Simulation summary

When Sn2Ge2SSe3 (Pm) is calculated with rev-vdW-DF2, the average volume per atom is 24.8 Å^3/atom. We ran PBE on Ti2MoWCN (Imm2) (+1% biaxial strain in the (001) plane) and found that its average volume per atom is 12.8 Å^3/atom.